First-principles data

## Zn2Sn2Sb3P (C2)
r2SCAN+rVV10 and r2SCAN results
hole polaron effective mass: 0.16 mₑ

## K2LiZnF6 (#225)
HSE06 results
theoretical energy gap: 0.7 eV

## Sc4Co2NiGa (#166)
r2SCAN + spin-orbit coupling results
MCA constant: 0.029 MJ/m³
magnetocrystalline anisotropy energy: 0.0080 meV per magnetic atom

## BaFe2F8 (#5)
r2SCAN + spin-orbit coupling results
orbital magnetic moment of iron with spins along the b axis: 0.012 μ_B
orbital moment of Fe with magnetisation in the [0.19 0 1] direction: 0.012 μ_B

## Ba2MgAsP (#36)
HSE06 + spin-orbit coupling results
thermoelectric power of the undoped crystal at 600 K with density-of-states scattering: -692 uV/K

## HfZrAuIn (#99)
r²SCAN results
gold electric field gradient (Vzz): -20.3 ×10²¹ V/m²
EFG asymmetry parameter η at the Au site: 0.00
abs(CQ) for Au: 269 MHz
position of the highest-frequency peak in the gold NQR spectrum: 134 MHz

## ZrSe2 (#186), free holes
r2SCAN + spin-orbit coupling results
remark: The undoped crystal's own electrons and holes change the coefficient by 10 μV/K or more up to 10¹⁸ per cm³ at 600 K and up to 10¹⁹ at 900 K, and the second set's often at heavier doping and lower temperature too. Those values hang on the gap, and on giving electrons and holes the same relaxation time. r2SCAN usually makes a gap too narrow. HSE06 gives these bands a gap of 0.92 eV
S at carrier concentration 1e+18 cm⁻³ and T = 900 K: 20 uV/K

## Sc2AuAl3 (R-3m), 197Au Mössbauer spectrum
r²SCAN results
gold quadrupole splitting Δ: 0.76 mm/s
gold electric field gradient (Vzz): 7.16 ×10²¹ V/m²
EFG asymmetry parameter η at the Au site: 0.00